crystal  functional  E − E<sub>initial</sub> [eV]
Si: silicon with 2 Na and 1 H added, and 1 Si removed, in charge state −1, structure 498312  Ours   (PBEsol)  -1.01